formula & theory & remark & bond dissociation energy (BDE) at 0 K [eV] \\
\hline
the gas-phase dissociation furan → C4H3O (SMILES [c]1ccoc1) + H & CCSD(T)//ωB97X-D3(BJ) & not checked against measurements & 5.12 \\
gas-phase dissociation AlMe(OH)2 → AlMe(OH) + OH & CCSD(T)//ωB97X-D3(BJ) & not checked against measurements & 5.59 \\
the gas-phase dissociation SnH(NH2)2 → Sn(NH2)2 + H & r2SCAN-D4//ωB97X-D3(BJ) & not checked against measurements & 1.17 \\
TiCl(NH$_2$)$_2$ → TiCl(NH$_2$) + NH$_2$ (gas phase) & B2GP-PLYP-D3(BJ)//ωB97X-D3(BJ) & not checked against measurements & 4.03 \\
Nb(NH$_2$)$_3$ → Nb(NH$_2$)$_2$ + NH$_2$ (gas phase) & r2SCAN-D4//ωB97X-D3(BJ) & not checked against measurements & 3.76 \\
the gas-phase dissociation SiOBr → SiBr + O & B2GP-PLYP-D3(BJ)//ωB97X-D3(BJ) & not checked against measurements & 5.61 \\
reaction GaF(OH)$_2$(g) → Ga(OH)$_2$(g) + F(g) & CCSD(T)//ωB97X-D3(BJ) & not checked against measurements & 5.45 \\
reaction NiCl$_2$(AsH$_3$)(g) → NiCl(AsH$_3$)(g) + Cl(g) & CCSD(T)//ωB97X-D3(BJ) & not checked against measurements & 2.87 \\